Computed values

SrGaSiH (P3m1)
functional: DFT (r2SCAN)
dNN(Ga–H): 1.74 Å
dNN(Ga–Si): 2.46 Å
dNN(Sr–H): 2.46 Å

KCaTiBr6 (C2/c)
functional: r²SCAN+U+rVV10
dNN(Ti–Br): 2.59 Å
dNN(Ca–Br): 2.86 Å
dNN(K–Br): 3.21 Å